Computed values

| compound | symmetry | case | functional | remark | result |
|---|---|---|---|---|---|
| the reaction CH3NC(CH3)N* → CH3NC(CH2)N* + H* on Al-terminated NiAl(100) | - | - | RPBE//rev-vdW-DF2 | - | activation barrier from the adsorbed reactant 1.25 eV |
| a Si dangling bond (backed by three N) with B in place of the Si near the interface of Si3N4 on the polar faces of GaN | - | 1.0 Å into the amorphous Si3N4 from interface 2, the N face, (000-1), of GaN against Si3N4 | HSE06 | one site in one model | net spin moment (charge state 0) 0.00 μB; length of the B atom's shortest bond, to N (charge state 0) 1.484 Å; intrinsic atomic orbital (IAO) charge of the B atom (charge state 0) 0.45 e |
| sapphire (alumina) | - | Co_Al center, charge +1, spin 1/2, about C3 symmetry, nucleus: Al with 6 O at 1.84 to 2.04 Å, 3.57 Å from the atom with the most spin, mean of 3 alike | DD-PBE0 on HSE06 geometries | - | quadrupole coupling eQVzz/h of ²⁷Al 3.50 MHz; net spin on the atom (in its Voronoi cell) 0.001 electrons |
| bare rutile-phase TiO2(110) slab | - | ligand transfer O* + COCl2 → O-COCl* + Cl*, which hands Cl to a top Ti atom (originally bonded to 5 O), surface area of 1.15 nm² per cell | transition-state theory on r2SCAN+rVV10 | not checked against measurements; sensitive to the slab's thickness | log10 of the rate of crossing the barrier in s⁻¹ (from the gas at 1 Torr, per free site, 150 °C) 3.0; log10 of the rate of crossing the barrier in s⁻¹ (from the gas at 1 Torr, per free site, 250 °C) 2.5; log10 of the rate of crossing the barrier in s⁻¹ (from the gas at 1 Torr, per free site, 350 °C) 2.1; log10 of the rate constant of crossing the barrier in s⁻¹ (from the adsorbed state, 150 °C) 5.0; log10 of the rate constant of crossing the barrier in s⁻¹ (from the adsorbed state, 250 °C) 6.3; log10 of the rate constant of crossing the barrier in s⁻¹ (from the adsorbed state, 350 °C) 7.2 |
| Ni2Al3 | P-3m1 | F at a vacancy of Ni near Ni on Al's site, replacing one 2d Al atom | r²SCAN | another form has nearly the same energy | distance from the F defect atom to the nearest Ni site of the perfect lattice 1.08 Å |
| bare (0001)-oriented slab of hexagonal La2O3 | - | O atom (bonded to Ru, and to La of the surface; one of 3 alike) of intact adsorbed RuO4, surface coverage 0.83 nm⁻² | r2SCAN ΔSCF on r2SCAN+rVV10 geometries | its lab check passed, but had no case like this; the substrate's O line converged slowly; a little less sure, as it converged slowly | core-level O 1s binding-energy shift (relative to the substrate's own line) 1.91 eV; final-state (screening) part of the O 1s shift (relative to the substrate's own line) -1.26 eV |
| amorphous In-Zn oxide (In:Zn = 2:1) | - | O atom (bonded to 4 Zn; 2.56 Å from the defect) at an O vacancy holding two H (charge +2; as one H on metal and a hydroxyl; the missing O was bonded to 2 In and 2 Zn; nearest metals Zn at 2.2 Å, In at 2.2 Å, Zn at 2.3 Å, In at 2.6 Å and In at 2.9 Å) | r²SCAN | such values missed their lab check; a learned potential made the glass; includes a lasting rearrangement of the glass | quadrupole coupling C_Q of ¹⁷O -0.64 MHz; field-gradient asymmetry η 0.60 |
| 4H-silicon carbide | P63mc | (Be_Si–Ti_Si) defect complex, at the h site of Si and the k site of Si, spin moment 1 μB in charge state -1 and 0 μB in charge state -2 | HSE06 | the carrier changes its orbital on the way; such barriers missed their lab check, and real ones can be far lower | classical capture barrier from the configuration-coordinate curves (electron capture at charge -1) 0.66 eV; Marcus capture barrier (electron capture at charge -1) 1.07 eV |
| otherwise H-covered Si(001)-2×1, with its top layer of Ge | - | reaction B(C2H5)2* → BH(C2H5)* + C2H4(g) (β-hydride elimination; the group's β H atom goes to the B atom that bore the alkyl) at the two atoms of one dimer (Ge-B(C2H5)2 and Ge-H), in-plane supercell area of 2.36 nm² | HSE06-D3(BJ)//r2SCAN+rVV10 | its k-points omit Γ, so the gap may be too wide | computed gap of the thin slab with its surface states (before the step) 2.45 eV; highest occupied level of the slab (before the step, relative to vacuum) -5.33 eV; lowest unoccupied level of the slab (before the step, relative to vacuum) -2.87 eV; computed gap of the thin slab with its surface states (after the step, with any gaseous product gone) 2.45 eV; highest occupied level of the slab (after the step, with any gaseous product gone, relative to vacuum) -5.41 eV; lowest unoccupied level of the slab (after the step, with any gaseous product gone, relative to vacuum) -2.96 eV |
| MoN (molybdenum mononitride) | Pnma | Mg_Mo center, rich limits from the elemental reference phases or the onset of spontaneous vacancy formation, neglecting secondary compound phases | PBEsol on r2SCAN geometries | not checked against measurements; the perfect host can distort, which makes this less sure | solution energy (Mo-rich, Mg from bulk Mg) -0.54 eV; solution energy (N-rich, Mg from bulk Mg) -1.61 eV |
| a-Ga-Zn-O (cation ratio Ga:Zn = 1:1) | - | Zn atom (bonded to 4 O at 1.87 to 1.98 Å), quenched, defect-free, sample ID 5 | r2SCAN with semicore states | such values missed their lab check; a learned potential made the glass | quadrupole coupling C_Q of ⁶⁷Zn 26.4 MHz |
| clean (111)B surface of InAs with 2×2 reconstruction | - | neutral Sb atom on As's site, A = 1.92 nm² per surface cell | r2SCAN+rVV10 | - | mean length of the Sb atom's bonds to the host (in an adatom's place) 2.66 Å; mean length of the Sb atom's bonds to the host (in the top atomic layer (a site that bears an adatom)) 2.78 Å; mean length of the Sb atom's bonds to the host (in the top atomic layer (a threefold site)) 2.79 Å; mean length of the Sb atom's bonds to the host (in the third atomic layer) 2.80 Å; mean length of the Sb atom's bonds to the host (in the fifth atomic layer) 2.78 Å |